Calculated properties

TaC (Fm-3m), stretched along [111], otherwise unconstrained; r2SCAN; transverse strain (perpendicular to the load and to [1-10], at 1% tensile strain): -0.3 %; transverse strain (perpendicular to the load and to [1-10], at 2.5% tensile strain): -0.6 %; transverse strain (perpendicular to the load and to [1-10], at 5% tensile strain): -1.2 %; transverse strain (perpendicular to the load and to [1-10], at 7.5% tensile strain): -1.7 %; transverse strain (perpendicular to the load and to [1-10], at 10% tensile strain): -2.2 %
ZrB2 (P6/mmm), Ge on Zr's site, rich limits set by the pure elements or spontaneous vacancies, ignoring other compounds; RPBE on r²SCAN geometries (remark: not checked against measurements; may not be converged with the cell's size); solution energy (Zr-rich, Ge from bulk Ge): 5.99 eV; solution energy (B-rich, Ge from bulk Ge): 3.01 eV
reaction CH3C(CH2)C(CH3)CH3* → dmbd* + H* on Al/Ru-terminated RuAl(110), dmbd: 2,3-dimethylbutadiene; harmonic transition-state theory on optB88-vdW//rev-vdW-DF2 (remark: the same calculation in rev-vdW-DF2 missed its lab check on barriers); log10 of the forward rate constant in s⁻¹ (200 °C): 11.4; log10 of the forward rate constant in s⁻¹ (300 °C): 11.6; log10 of the forward rate constant in s⁻¹ (400 °C): 11.7; log10 of the backward rate constant in s⁻¹ (300 °C, per site at unit coverages): 7.0
HN(CH3)2* on Al/Cu-terminated θ-CuAl2(101); optB88-vdW//rev-vdW-DF2 (remark: the same calculation in rev-vdW-DF2 missed its lab check on binding energies); harmonic free energy of adsorption at 10 Pa (200 °C): 0.10 eV; harmonic free energy of adsorption at 10 Pa (300 °C): 0.35 eV; harmonic free energy of adsorption at 10 Pa (400 °C): 0.59 eV
quartz (SiO2) (P3_221), hafnium-hafnium pair (Hf_Si–Hf_Si), charge-state-specific ground-state geometry; HSE06 (remark: the supercell may bias an open shell's anisotropy; it may have changed its form; not checked against measurements); change in formation energy at +2% biaxial strain in the (001) plane (charge -1, Fermi level at the valence band top): -418 meV
amorphous InGaZnO_x (In/Ga/Zn molar ratio 2/1/2), O atom (bonded to 1 In, 1 Ga and 1 Zn; 2.80 Å from the defect) at an O vacancy (charge +2; the missing O was bonded to 1 In, 1 Ga and 1 Zn; nearest metals Zn at 2.7 Å, Zn at 2.7 Å, Ga at 2.8 Å, In at 3.1 Å and Ga at 3.6 Å); HSE06 on r²SCAN geometries (remark: such values missed their lab check; a learned potential made the glass; includes a lasting rearrangement of the glass); quadrupole coupling C_Q of ¹⁷O: 5.55 MHz
transition state of carbon in-diffusion at the Si–Ti-terminated TiSi(210) surface, axes b < c < a, 1.0 C atoms/nm², between its most stable site on the surface and that up to 2.15 Å deep; rev-vdW-DF2; largest displacement of a host atom: 0.35 Å; strain energy of the host lattice: 0.83 eV
amorphous In-Ga oxide (In:Ga = 1:5), O atom (bonded to 1 In and 2 Ga; 3.07 Å from the defect) at an O vacancy (charge 0; the missing O was bonded to 3 Ga; nearest metals Ga at 1.7 Å, Ga at 2.2 Å, Ga at 2.2 Å, Ga at 3.4 Å and Ga at 3.5 Å); HSE06 on r²SCAN geometries (remark: such values missed their lab check; a learned potential made the glass; includes a lasting rearrangement of the glass); quadrupole coupling C_Q of ¹⁷O: 4.59 MHz
aqueous cleavage of the Si-O bond of Si(OH)3-OAs(OH)2 (a cluster model of arsenic-doped oxide) by HF2⁻ with NH4⁺, 3 additional explicit water molecules, 1 M preassociated etchant, associative pathway; PBE0-D3(BJ)/SMD//B3LYP-D4 (remark: this method missed its lab check); Gibbs energy barrier at 25 °C (largest rise from the reactants or any minimum reached first): 42.3 kJ/mol; log10 of the Eyring rate per bond in s⁻¹ (25 °C, 1 mol/L of preassociated etchant): 5.4
tetragonal P4mm BaTiO3(001) ferroelectric capacitor with Pt(001) electrodes under short-circuit boundary conditions, 17 cation planes thick, ending in BaO, fcc Pt strained to fit the film, abrupt single-domain model, with Ca in place of all the outermost cations at its top interface, polarized away from the top interface, reached by spontaneous reversal from the opposite polarity; LDA on r²SCAN+rVV10 geometries (remark: not checked against measurements); out-of-plane electric field in the film (negative if it opposes the polarization): 0.4 MV/cm
HfSSe/SnS2 heterobilayer (top/bottom) in AbC/AcB stacking, upper layer S-Hf-Se bottom to top, stacking listed bottom to top, anions in uppercase, layers strained to a common in-plane lattice constant; r²SCAN+rVV10 (remark: not checked against measurements); valence band maximum relative to the vacuum above (at Γ): -6.112 eV; share of the valence band maximum on layer 1 from the bottom: 0.00 %; share of the valence band maximum on layer 2 from the bottom: 100 %; conduction band minimum relative to the vacuum above (at M): -5.264 eV; share of the conduction band minimum on layer 1 from the bottom: 71 %; share of the conduction band minimum on layer 2 from the bottom: 29 %
gaseous TiF3(NMe2), name: (dimethylamido)trifluorotitanium; binary-encounter-Bethe (BEB) theory on G0W0 levels//ωB97X-D3(BJ) (remark: not checked against measurements); total electron-impact ionization cross section at 70 eV: 14.2 Å²; total electron-impact ionization cross section at 100 eV: 14.6 Å²; total electron-impact ionization cross section at 200 eV: 12.6 Å²; total electron-impact ionization cross section at 500 eV: 7.91 Å²; total electron-impact ionization cross section at 1000 eV: 4.94 Å²
vanadium-doped silicon (Fd-3m) with a substitutional dopant concentration of 7.7×10²⁰ cm⁻³ (1.56 at.%), regularly spaced neutral dopants, constrained to the pristine r2SCAN cell, no SO coupling; HSE06 on r²SCAN geometries (remark: not checked against measurements; its carriers are neither clearly free nor bound; the valence band edge is ill-defined); shift on doping of the lowest level into which the valence band edge splits (minority spin): -0.526 eV; spectral weight of the lowest level into which the valence band edge splits (minority spin): 16 %; shift on doping of the second-lowest level into which the valence band edge splits (minority spin): 0.140 eV; spectral weight of the second-lowest level into which the valence band edge splits (minority spin): 79 %
gas-phase dissociation Pt(CO)3(CNMe) → Pt(CO)3 + CNMe, CNMe: methyl isocyanide; PBE0-D3(BJ)//ωB97X-D3(BJ) (remark: not checked against measurements); bond dissociation energy at 0 K: 0.95 eV
amorphous oxide of Ga and Zn in the atomic ratio 1:1, O atom (bonded to 1 Ga and 2 Zn; 3.46 Å from the defect) at interstitial H (charge -1; as H on metal; nearest metals Ga at 1.5 Å, Zn at 2.8 Å, Zn at 2.9 Å, Ga at 3.1 Å and Ga at 3.2 Å); r2SCAN (remark: not checked against measurements; a learned potential made the glass; usually not the lowest form at this charge; without the cell's charged background, about 0.2 eV higher per unit of positive charge; with the core hole its sign may differ); initial-state O 1s binding-energy shift (relative to its element's mean in the defect-free film): -0.46 eV; initial-state O 1s binding-energy shift (relative to the same atom without the defect): -0.39 eV
Al(CH3)2 adsorbed on Al-terminated Ni2Al3(10-11); RPBE//rev-vdW-DF2 (remark: the same calculation in rev-vdW-DF2 missed its lab check); formation energy (against Al(s), CH4(g) and H2(g)): 0.97 eV